DFT results

PbCdI4 (R-3m, No. 166), Al incorporated on the Pb sublattice (AlPb), 1/4 substitution / r²SCAN+rVV10 (remark: doubtful: it includes the strain energy of another functional's geometry) / substitution energy 1.23 eV
ordered Hf0.5Zr0.5SiO4 (I-4m2, No. 119), Ga incorporated on the Si sublattice (GaSi) (site 1 of 2), 1/6 substitution / PBE / substitution energy 5.84 eV
ordered AlP0.5As0.5 (R3m, No. 160), S incorporated on the As sublattice (SAs), +1.2% biaxial strain in the (0001) plane (cubic {111}), 1 in 7 substituted / PBEsol / substitution energy -0.09 eV
cubic BaSnO3 (Pm-3m), Rb substituting for Ba, 1 in 7 / SevenNet-0 (machine-learned potential) / substitution energy 4.13 eV
HfSnSi2O8 (I-4m2, No. 119), Al incorporated on the Si sublattice (AlSi) (site 2 of 2), 1/6 substitution / PET-OMat-S (machine-learned potential) / substitution energy 2.15 eV
TeSe (P3221, No. 154), Sb incorporated on the Se sublattice (SbSe), (0001)-oriented, in-plane biaxial strain of +1.6%, 1 of 12 sites doped / PBE+D3(BJ) / substitution energy 0.17 eV
ordered Ga0.5Al0.5P (R3m, No. 160), Te incorporated on the P sublattice (TeP) (next to 3 Al and 1 Ga), +4.5% biaxial strain in the (0001) plane (cubic {111}), 1 in 14 substituted / r²SCAN+D3(BJ) (remark: doubtful: it includes the strain energy of another functional's geometry) / substitution energy 1.17 eV
CdSc2S4 (I-4, No. 82), Pb incorporated on the Sc sublattice (PbSc) (site 2 of 2), 1/10 substitution / r²SCAN (remark: doubtful: it includes the strain energy of another functional's geometry) / substitution energy 4.48 eV
bcc In, Pb on a lattice site (PbIn), 1/32 substitution / PBE (remark: doubtful) / substitution energy 0.07 eV
W2MoVS8 (Pmm2), Fe substituting for W (site 1 of 2), 1 in 4 / LDA / substitution energy 2.46 eV
Zr2TiN3 (P-3m1, No. 164), Hf incorporated on the Zr sublattice (HfZr), 1/8 substitution / r²SCAN+D3(BJ)+SOC (remark: doubtful: it includes the strain energy of another functional's geometry) / substitution energy 0.05 eV
Cu3AsSe4 (I-42m, No. 121), Mn incorporated on the Cu sublattice (MnCu) (site 1 of 2), 1/12 substitution / WC (remark: doubtful: it includes the strain energy of another functional's geometry) / substitution energy -0.34 eV
HfSiTe (P4/nmm), Se substituting for Te, 1 in 8 / rev-vdW-DF2 (remark: doubtful: it includes the strain energy of another functional's geometry) / substitution energy -0.72 eV
ordered LiTa0.5Nb0.5S3 (Pmc21, No. 26), Hf incorporated on the Ta sublattice (HfTa), 1/4 substitution / r²SCAN (remark: doubtful: it includes the strain energy of another functional's geometry) / substitution energy -0.54 eV
TaTiAl8 (P2/m, No. 10), Pb incorporated on the Al sublattice (PbAl) (site 1 of 4), 1/32 substitution / PBE / substitution energy 1.44 eV
Pb2SSe (R-3m), As substituting for S, 1 in 7 / PET-OMAD-S (machine-learned potential) / substitution energy 1.30 eV